Computed values

r2SCAN+rVV10 gives tetragonal (P42/nmc) HfO2 with Ca on 3.12% of the cation sites and compensating vacancies on 1.56% of the O sites (clamped to the polar phase's (001) plane at -3% biaxial strain, in its own lowest orientation, one quasi-random Hf31CaO63 cell) (remark: this method missed its lab check) a mean strain-clamped static permittivity, electronic plus ionic of 57.5, an out-of-plane static dielectric constant at fixed strain, with the fourfold axis along the film normal of 18.0, a smallest principal component of the clamped static dielectric tensor of 17.9, an intermediate principal low-frequency dielectric constant at constant strain, ionic plus electronic of 57.4 and an ε_max^S (static, largest principal value) of 97.3.

DD-r2SCAN predicts that Sb_Ge-V_Ge in diamond-cubic germanium in Fd-3m (net spin moment: 1 μB for charge -2, 0 μB for charge -3) (remark: less sure for a partly filled level; depends on the cell's size; from an extrapolated curve; such barriers missed their lab check, and real ones can be far lower) has a ΔEb for hole capture, q = -3 (classical, from potential energy curves along the configuration coordinate) of 2.35 eV.

RPBE gives Cu (copper) in Fm-3m (under (111)[-1-12] shear, all other stress components relaxed) (remark: past the first instability in r2SCAN) a shear stress based on instantaneous area at a shear strain γ of 14% of 5.71 GPa, a shear stress based on instantaneous area at a shear strain γ of 17.5% of 6.86 GPa, a shear stress based on instantaneous area at a shear strain γ of 21% of 7.68 GPa, a shear stress based on instantaneous area at a shear strain γ of 24.5% of 8.09 GPa, a shear stress based on instantaneous area at a shear strain γ of 28% of 8.16 GPa and a shear stress based on instantaneous area at a shear strain γ of 31.5% of 7.93 GPa.

ωB97X-D3(BJ) predicts that gaseous MoMeCl2⁺ (triplet, cation of: dichloro(methyl)molybdenum) has a Hirshfeld charge on Mo of 0.87 e, a total Hirshfeld charge of the methyl group of 0.07 e, a Hirshfeld charge per Cl atom of 0.03 e, a Hirshfeld spin population on the Mo atom of 1.85, a sum of Hirshfeld atomic spin populations over the methyl ligand of 0.07 and a Hirshfeld Nα − Nβ for each Cl atom of 0.04.

ωB97M-V//ωB97X-D3(BJ) gives the formation of the C2H4⁺/TiF4⁻ ion pair in electron collisions with free TiF4(C2H4) molecules (remark: not checked against measurements) a 0 K thermochemical threshold energy of 8.62 eV.

PBEsol on rescaled r2SCAN geometries gives H trapped at a vacancy of N in Nb2N in P-31m (the lowest of the inequivalent N sites, H next to 6 Nb, including the vacancy's formation, H taken from H2 gas, removed N referred to the pure element) (remark: not checked against measurements) an energy of solution ΔE_sol (ZPE not included) of 2.98 eV and an energy of solution corrected for zero-point vibrations using r2SCAN frequencies of 3.00 eV.

r2SCAN gives a Zn atom (bonded to 4 O; 3.40 Å from the defect) (the lower in shift of 2 such) at interstitial H (charge -1; as a hydroxyl; nearest metals Zn at 2.4 Å, Zn at 2.4 Å, Ga at 2.7 Å, In at 3.0 Å and Zn at 3.4 Å) in amorphous InGaZnO4 with a low mass density of 5.24 g cm⁻³ (remark: not checked against measurements; a learned potential made the glass; metals trap two of the electrons, and in HSE06 such forms are almost never as stable as charge +1; includes a lasting rearrangement of the glass; without the cell's charged background, about 0.2 eV higher per unit of positive charge; with the core hole its sign may differ) an initial-state chemical shift of the Zn 1s binding energy from its mean in the defect-free film of -0.29 eV and a Zn 1s BE shift (initial state only, same atom, defective minus pristine) of -0.21 eV.

transition-state theory on optB88-vdW//r2SCAN+rVV10 (no better than guessing on published processes) predicts that the initial uptake of HfCl4 after the inhibitor acetic acid (100 Pa; a layer with a one-molecule gap in each cell wherever it stays) on bare Cu(111) versus AlN(0001), with NH2 on three in four of the top Al atoms and NH3 on the rest (precursor at 10 Pa) (remark: r2SCAN+rVV10 missed its lab check on sticking probabilities; first steps on ideal surfaces, not a film's selectivity; the limits are for a further step that takes 1 s or no time; this approach missed its lab check on selectivity; uptake on Cu(111) is rough) has a minimum log10 ratio of the uptake rate on Cu(111) to that on AlN at 350 °C of -2.5 and an upper bound for the uptake rate on Cu(111) relative to that on AlN, as log10, at 350 °C of 1.0.

optB88-vdW//rev-vdW-DF2 gives CH3C(CH2)NH2 adsorbed on Co(0001) (remark: the same calculation in rev-vdW-DF2 missed its lab check on binding energies) a Gibbs adsorption energy within the harmonic approximation at 200 °C and 10 Pa of -0.04 eV, a Gibbs adsorption energy within the harmonic approximation at 300 °C and 10 Pa of 0.25 eV and a Gibbs adsorption energy within the harmonic approximation at 400 °C and 10 Pa of 0.54 eV.

HISS gives an O vacancy in amorphous In-Ga oxide (In:Ga = 1:2) (180-atom sample no. 2, Fermi level at the conduction band minimum, against ½O2) (remark: a learned potential made the glass; not checked against measurements) a min. E_f over sites (charge state 0) of 2.68 eV.

HSE06 gives Ta_W + H adatom pair in a suspended 2H-WSe2 monolayer (remark: the same atoms are lower as another defect; a charge is only barely stable; such values missed their lab check) a (0/-1) charge transition level above the VBM of 2.00 eV, a (0/-1) charge transition level below the CBM of 0.07 eV, a defect level ε(0/-1) with respect to the vacuum level of -3.47 eV, a (-1/-2) charge transition level above the VBM of 2.50 eV, a (-1/-2) charge transition level below the CBM of -0.42 eV and a defect level ε(-1/-2) with respect to the vacuum level of -2.97 eV.

PW6B95-D3(BJ)//ωB97X-D3(BJ) gives the gas-phase reaction Hf(CH3O)(MeCp)2(CH3) + cyclo[NHSiH2NHSiH2] → Hf(NHSiH2NHSiH2OCH3)(MeCp)2(CH3) (second reactant: a molecular model of a silazane ring of two Si; surface modeled: silicon nitride) (remark: not checked against measurements; a structure keeps a stray imaginary mode) a relative enthalpy ΔH of the singlet TS in step 2 of 2 at 298 K (separated reactants as zero) of -69.2 kJ mol⁻¹.

rev-vdW-DF2 predicts that Al/Ni-terminated NiAl(110) with adsorbed COH has a d_min(C–Ni), adsorbate C to surface Ni of 1.91 Å, a d_min(C–Al), adsorbate C to surface Al of 2.22 Å, an adsorbate C–O bond length of 1.38 Å and an adsorbate O–H bond length of 0.98 Å.

RPBE predicts that rhodium displaced off-center from the scandium lattice site in Al3Sc (scandium trialuminide) in Pm-3m (remark: not checked against measurements) has a defect formation energy relative to the lowest-energy Rh site at the Al-rich limit where a native defect becomes spontaneous of 0.00 eV, a defect formation energy relative to the lowest-energy Rh site at the Sc-rich limit where a native defect becomes spontaneous of 2.72 eV and a ΔEf relative to the most stable Rh site (midpoint chemical potentials) of 1.24 eV.

r2SCAN gives cleavage fracture on a (111) plane decorated with Ti_Si substitutional defects in Si (elemental silicon) in Fd-3m (Γ_Ti = 1.95 nm⁻² (1 per 4 primitive 2D cells), cell charge q = 0, cleaved between atomic planes spaced by 2.36 Å) a cohesive stress at a rigid separation of 2.2 Å of 2.63 GPa.

ωB97M-V/SMD//B3LYP-D4 with no outer waters gives [Co(HPO4)(H2O)5] in aqueous solution (octahedral, quartet, ligand bound by 1 phosphoryl O, protonated at phosphoryl O; ligand, in any protonation state: phosphate) (remark: a structure keeps a stray imaginary mode) an intrinsic atomic orbital partial charge on cobalt of 1.42 e, an IAO fragment charge of the HPO4 ligand of -1.65 e, a mean IAO charge of the aqua ligands of 0.05 e, a maximum hydrogen IAO charge of 0.434 e and an atomic spin population of cobalt of 2.79.

r2SCAN+rVV10 gives the reaction Si-H + NH3 → Si-NH2 + H2 of one molecule with one Si-H bond in hydrogenated amorphous silicon carbon nitride (SiCN:H) with 21 at.% H (model composition Si46N32C26H28) (at one 1.49 Å bond picked as typical, with the attacked Si bonded to 1 H, 1 N and 2 C, and the leaving H to 1 Si, at the transition state) (remark: the glass is a bond-switching model; the highest of 2 saddles; a higher saddle may lie on the way) a partial-Hessian imaginary frequency (remaining host atoms fixed) of 461 cm-1, a d(Si–H) between the attacked and leaving atoms of 2.32 Å, a d(Si–N) between the attacked atom and the N from the molecule of 1.88 Å, a r(N_mol···H_transferred) of 1.03 Å and a r(H···H) between the transferring and leaving atoms of 1.82 Å.

LAK on r2SCAN geometries gives an O atom (bonded to 4 In; 3.40 Å from the defect) at interstitial H (charge +1; as a hydroxyl; nearest metals In at 2.5 Å, In at 2.8 Å, In at 2.9 Å, In at 3.1 Å and In at 3.1 Å) in amorphous In-Ga-Zn oxide (In:Ga:Zn = 3:1:1) (remark: such values missed their lab check; a learned potential made the glass) a ¹⁷O QCC (C_Q) of 2.13 MHz.

ωB97M-V//ωB97X-D3(BJ) predicts that the gas-phase dissociation Si(OSiH3)⁺ → Si + SiH3O⁺ (rearranged) (remark: not checked against measurements) has a D(0 K) of 5.31 eV.

r2SCAN on r2SCAN+rVV10 geometries predicts that a surface P atom (bonded to 3 In, and to Si of the adsorbate; 0.3 Å below the adsorbate-free surface's top heavy atom) beside the adsorbed product of the step SiMe3(NMe2) → SiMe3* + NMe2* on pristine InP (110) facet (adsorption density 0.68 nm⁻²) (remark: the product may have lower forms) has a net Bader charge of the phosphorus atom in the ground state of -1.18 e and an atoms-in-molecules (AIM) charge on P with the core vacancy present and its charge counted of -1.10 e.

r2SCAN-D4//ωB97X-D3(BJ) predicts that the gas-phase dissociative ionization e⁻ + Si(OH)(OtBu) → Si(OtBu)⁺ + OH + 2 e⁻ (remark: not checked against measurements) has a 0 K thermochemical threshold energy of 11.13 eV.

r2SCAN+rVV10 on rev-vdW-DF2 geometries gives an ordered monolayer of the phosphonic acid C11H25O3P (R-PO(OH)2 → RPO3H* + ½ H2, R = undecyl) on pristine (110) facet of W (remark: not checked against measurements; a small difference, which magnifies errors) a reaction energy ΔEr per molecule inserted into the monolayer (from 3.54 to 4.04 molecules/nm², negative if downhill) of -4.3 eV and a reaction energy ΔEr per molecule inserted into the monolayer (from 4.04 to 4.72 molecules/nm², negative if downhill) of -4.9 eV.

PBEsol gives tetragonal (P42/nmc) Hf0.5Zr0.5O2 with Ge on 6.25% of the cation sites (clamped to the polar phase's (111) plane at -3% biaxial strain, in its own lowest orientation, one quasi-random Hf15Zr15Ge2O64 cell) (remark: not checked against measurements; the tetragonal cell is distorted, and is tetragonal only on average) a shortest pseudocubic lattice parameter of 5.071 Å, an intermediate pseudocubic lattice parameter of 5.089 Å and a longest pseudocubic lattice constant of 5.256 Å.

PBE0-D3(BJ) predicts that the gas-phase reaction ZrPh(NMe2)3 → Zr(NMe2)3 + Ph (remark: not checked against measurements) has a BDE at 298 K of 343.0 kJ mol⁻¹ and a reaction entropy at 298 K and 1 bar of 172 J/(mol K).